Calculated properties

1. Li3Sb (space group Pm-3m), (111) surface, 7.1 Å film: DFT (LDA) mean distance to the nearest neighbour 2.825 Å, distance between the film's outermost nuclei 4.605 Å, shortest distance between two atoms 2.810 Å
2. Cs2GeCl6 (space group Fm-3m), (111) surface, 17.7 Å film: DFT-PBEsol mean distance to the nearest neighbour 2.593 Å, distance between the film's outermost nuclei 14.56 Å, shortest distance between two atoms 2.303 Å
3. SnSSe (space group #12), two-dimensional (2D) nanosheet, 1 layer: PBE+D3(BJ) mean distance to the nearest neighbour 2.631 Å, height between the outermost atoms 3.261 Å, lattice constant a 3.742 Å, lattice constant b 6.464 Å
4. (11$\bar{2}$0) hexagonal molybdenum phosphide surface, 8.0 Å film: DFT-PBEsol mean distance to the nearest neighbour 2.398 Å, distance between the film's outermost nuclei 6.641 Å, shortest distance between two atoms 2.367 Å
5. (001) ZnBi$_2$O$_6$ surface (space group #136), 9.9 Å film: DFT-PBE mean distance to the nearest neighbour 2.076 Å, distance between the film's outermost nuclei 8.737 Å, shortest distance between two atoms 2.016 Å
6. BaSi, (100) film, about 7 Å thick, with Sr for the outermost Ba: DFT-PBEsol mean distance to the nearest neighbour 2.845 Å, height between the outermost atoms 4.611 Å, distance from a replaced site to the nearest atom of the rest of the film 3.230 Å
7. (10$\bar{1}$0) Mg$_2$SnZn$_3$S$_3$Se$_3$ surface (space group #157), 18.1 Å film: DFT-PBE mean distance to the nearest neighbour 2.447 Å, distance between the film's outermost nuclei 17.42 Å, shortest distance between two atoms 2.297 Å
8. (001) HfPdSi surface (space group #62), 11.3 Å film: DFT-PBEsol mean distance to the nearest neighbour 2.553 Å, distance between the film's outermost nuclei 9.903 Å, shortest distance between two atoms 2.438 Å